Simulation summary

Ir(111) (clean surface), surface Ir atom (bonded to 9 Ir, and to Mo of the adsorbate; 0.1 Å above the adsorbate-free surface's top heavy atom) beside reacted MoOCl4 (split into Cl3MoO (on Ir) and Cl (on Ir)), coverage 0.98 per nm² by RPBE ΔSCF on r2SCAN+rVV10 geometries (remark: its lab check passed, but had no case like this; other products may be lower) -> Ir 4f7/2 binding energy (referenced to the Fermi level, calibrated to one measured line) 60.68 eV, Ir 4f7/2 BE shift from the substrate signal -0.13 eV